First-principles data

With MACE-MPA-0+D3(BJ) (machine-learned potential), we obtain for monoclinic WHgZnO<sub>4</sub> (Cc) a shear sound speed (polycrystalline) of 1.815 km s⁻¹ and a θ<sub>D</sub> from elastic constants of 241.2 K. Calculations on tetragonal PdCaSr<sub>2</sub>Ba (P4/mmm) with PBEsol yield a ρ(300 K) of 32.8 μΩ-cm.